Calculated properties

RuRhO4 (Cmmm, no. 65); r²SCAN; absorption cross section per unit volume of a small sphere in water from 400 to 700 nm 16 μm²/μm³; absorption cross section per unit volume of a small sphere in water from 700 to 1350 nm 8.4 μm²/μm³
Sr3Zn2In (Cmmm); r²SCAN; absorption cross section per unit volume of a small sphere in water from 400 to 700 nm 34 μm²/μm³; absorption cross section per unit volume of a small sphere in water from 700 to 1350 nm 7.3 μm²/μm³
Bi2InAg (P4/mmm, no. 123); r2SCAN+rVV10; absorption cross section per unit volume of a small sphere in water from 400 to 700 nm 8.7 μm²/μm³; absorption cross section per unit volume of a small sphere in water from 700 to 1350 nm 3.8 μm²/μm³
Ca2PtGe (Amm2); r²SCAN; absorption cross section per unit volume of a small sphere in water from 400 to 700 nm 21 μm²/μm³; absorption cross section per unit volume of a small sphere in water from 700 to 1350 nm 6.5 μm²/μm³
Cu5RuY6 (Cmmm, no. 65); r²SCAN; absorption cross section per unit volume of a small sphere in water from 400 to 700 nm 25 μm²/μm³; absorption cross section per unit volume of a small sphere in water from 700 to 1350 nm 8.6 μm²/μm³
SrPd12Si6 (R-3m); r²SCAN; absorption cross section per unit volume of a small sphere in water from 400 to 700 nm 21 μm²/μm³; absorption cross section per unit volume of a small sphere in water from 700 to 1350 nm 6.1 μm²/μm³
SrCu4As3 (P4/mmm); r²SCAN; absorption cross section per unit volume of a small sphere in water from 400 to 700 nm 14 μm²/μm³; absorption cross section per unit volume of a small sphere in water from 700 to 1350 nm 9.6 μm²/μm³
Pd5Au2Zn2 (C2/m); r²SCAN; absorption cross section per unit volume of a small sphere in water from 400 to 700 nm 19 μm²/μm³; absorption cross section per unit volume of a small sphere in water from 700 to 1350 nm 4.5 μm²/μm³
Ba2NiC2 (P-3m1); r²SCAN; absorption cross section per unit volume of a small sphere in water from 400 to 700 nm 20 μm²/μm³; absorption cross section per unit volume of a small sphere in water from 700 to 1350 nm 7.8 μm²/μm³
Au3Ag4Pt (C2/m, no. 12); r²SCAN; absorption cross section per unit volume of a small sphere in water from 400 to 700 nm 28 μm²/μm³; absorption cross section per unit volume of a small sphere in water from 700 to 1350 nm 3.4 μm²/μm³
Cu2YLa (Amm2, no. 38); r²SCAN; absorption cross section per unit volume of a small sphere in water from 400 to 700 nm 26 μm²/μm³; absorption cross section per unit volume of a small sphere in water from 700 to 1350 nm 5.3 μm²/μm³
Pt3Co (R-3m, no. 166); r²SCAN; absorption cross section per unit volume of a small sphere in water from 400 to 700 nm 12 μm²/μm³; absorption cross section per unit volume of a small sphere in water from 700 to 1350 nm 2.5 μm²/μm³
SnHgCuAgS4 (I-4, no. 82); r²SCAN; absorption cross section per unit volume of a small sphere in water from 400 to 700 nm 9.3 μm²/μm³; absorption cross section per unit volume of a small sphere in water from 700 to 1350 nm 3.2 μm²/μm³
titanium nitride (P6_3/mmc, no. 194); r²SCAN; absorption cross section per unit volume of a small sphere in water from 400 to 700 nm 33 μm²/μm³; absorption cross section per unit volume of a small sphere in water from 700 to 1350 nm 7.2 μm²/μm³
Bi2La4SbTe (P2/m, no. 10); r2SCAN+rVV10; absorption cross section per unit volume of a small sphere in water from 400 to 700 nm 11 μm²/μm³; absorption cross section per unit volume of a small sphere in water from 700 to 1350 nm 3.1 μm²/μm³
ZnRhLa3 (C2/m, no. 12); r²SCAN; absorption cross section per unit volume of a small sphere in water from 400 to 700 nm 18 μm²/μm³; absorption cross section per unit volume of a small sphere in water from 700 to 1350 nm 4.5 μm²/μm³
CuAu2Zn3 (Cmmm); r²SCAN; absorption cross section per unit volume of a small sphere in water from 400 to 700 nm 20 μm²/μm³; absorption cross section per unit volume of a small sphere in water from 700 to 1350 nm 1.7 μm²/μm³
ZnCu4Ca2Si3 (P-4m2, no. 115); r²SCAN; absorption cross section per unit volume of a small sphere in water from 400 to 700 nm 27 μm²/μm³; absorption cross section per unit volume of a small sphere in water from 700 to 1350 nm 5.5 μm²/μm³
Ca2PtAu (Amm2); r²SCAN; absorption cross section per unit volume of a small sphere in water from 400 to 700 nm 18 μm²/μm³; absorption cross section per unit volume of a small sphere in water from 700 to 1350 nm 9.7 μm²/μm³
AlZrAg2 (Fm-3m, no. 225); r²SCAN; absorption cross section per unit volume of a small sphere in water from 400 to 700 nm 15 μm²/μm³; absorption cross section per unit volume of a small sphere in water from 700 to 1350 nm 7.0 μm²/μm³
Fe3MoV4 (Pmmm, no. 47); r²SCAN; absorption cross section per unit volume of a small sphere in water from 400 to 700 nm 9.6 μm²/μm³; absorption cross section per unit volume of a small sphere in water from 700 to 1350 nm 4.6 μm²/μm³
Pt5Pd2Sc (I4/mmm, no. 139); r²SCAN; absorption cross section per unit volume of a small sphere in water from 400 to 700 nm 13 μm²/μm³; absorption cross section per unit volume of a small sphere in water from 700 to 1350 nm 3.0 μm²/μm³
AlGaCu (F-43m, no. 216); r²SCAN; absorption cross section per unit volume of a small sphere in water from 400 to 700 nm 11 μm²/μm³; absorption cross section per unit volume of a small sphere in water from 700 to 1350 nm 4.9 μm²/μm³
AuHf4C2As (P-6m2, no. 187); r²SCAN; absorption cross section per unit volume of a small sphere in water from 400 to 700 nm 17 μm²/μm³; absorption cross section per unit volume of a small sphere in water from 700 to 1350 nm 5.9 μm²/μm³